HSE06 run on Cs2ZnPo2 (space group C2/c), substitutional Al impurity at the Zn site, 1 in every 6 substituted finished: calculated largest spacing between adjacent energy levels near the Fermi level = 1.922 eV, calculated HOMO-LUMO gap = 0.000 eV
HISS run on ordered Mg0.2Cd0.8Te (space group R3m) finished: calculated largest spacing between adjacent energy levels near the Fermi level = 2.114 eV, calculated HOMO-LUMO gap = 2.114 eV
DD-r2SCANH run on Nb4Pt5Ge5 (space group C2), neutral Pt vacancy (8-fold site), 28-atom cell finished: calculated largest spacing between adjacent energy levels near the Fermi level = 0.880 eV, calculated HOMO-LUMO gap = 0.880 eV
PBE0 run on Ta2O5 (space group Pmmn) finished: calculated largest spacing between adjacent energy levels near the Fermi level = 4.436 eV, calculated HOMO-LUMO gap = 4.436 eV; vs expt.: Ta2O5 (phase not stated): band gap 4.2 eV (300 K)